Within HSE06 with spin–orbit coupling, RbCu2TaTe4 (Ama2) is found to have an intrinsic thermopower at 900 K of 486 uV/K.

Within r²SCAN, LaIr2 (Fd-3m) is found to have a highest phonon energy ħω_max of 23 meV.

Within r2SCAN+rVV10 and r2SCAN, NaBaSbS3 (P21/c, No. 14) is found to have a position of the strongest infrared absorption band of 289 cm⁻¹, an intensity of the strongest IR band of 418 km/mol, an infrared intensity sum of 1758 km/mol and a highest polar longitudinal optical phonon frequency of 351 cm⁻¹.

BaCrSn2F8 (P-1) was studied in r2SCAN+U+rVV10, where its mean on-site interatomic force constant (IFC) for Ba equals 108 N/m, its mean on-site interatomic force constant (IFC) for Cr equals 254 N/m, its mean on-site interatomic force constant (IFC) for Sn equals 140 N/m and its mean on-site interatomic force constant (IFC) for F equals 86 N/m.